{"compound": "gas-phase conversion of BBr2OH to BBr(OH)2 via protonolysis by H2O with release of HBr", "method": "ωB97X-D3(BJ)", "r(B–Br) of the reacting bond in the first reactant [Å]": 1.92, "Mayer bond order in reactant 1 of the B–Br bond involved in the reaction": 1.28, "Hirshfeld charge of B in the first reactant [e]": 0.18, "bond distance d(H–O) (reactant 2, reacting bond) [Å]": 0.96, "Mayer bond order (MBO) of the reactive H–O bond in the second reactant": 1.00}